Computed values

InMnCuSe$_3$ in Cm, No. 8 by HSE06, on the structure from r2SCAN+rVV10, of the electrons alone, at long wavelengths => refractive index in HSE06 2.644, birefringence in HSE06 0.050
Ta$_3$NdO$_9$ in P2$_1$/m, No. 11 by r2SCAN+rVV10 => formation energy -3.34 eV per atom